Computed values

compound & case & method & remark & kinetic energy of the departing fragment along the surface normal at t = 23.8 fs [eV] & kinetic energy of the departing fragment along the surface normal at t = 50.8 fs [eV] & kinetic energy of the departing fragment along the surface normal at t = 88.3 fs [eV] & kinetic energy of the departing fragment along the surface normal at t = 134.8 fs [eV] & kinetic energy of the departing fragment along the surface normal at t = 200.8 fs [eV] & kinetic energy of the departing fragment along the surface normal at t = 274.44 fs [eV] \\
\hline
amorphous HfO2 with 6.7 OH per nm², then modified (added HCl: 5.0 per nm²) & recoil ejection of HfCl3 from the surface, kick along the outward normal to the group HfCl3 as a whole with ligands that it shared with its neighbours, which has 4 Hf-O and 1 Cl-Hf bonds to the surface and whose Hf lies 1.85 Å below the highest atom, 1.19 nm² cell at 0 K, one trajectory after a recoil of 8.154 eV, the departing fragment being the kicked atoms with any ligands that hung on them, less any that have broken away & r2SCAN molecular dynamics & may be off, as the trajectory didn't conserve energy well; a learned potential made the glass & 6.07 & 3.58 & 2.11 & 1.22 & 0.76 & 0.58 \\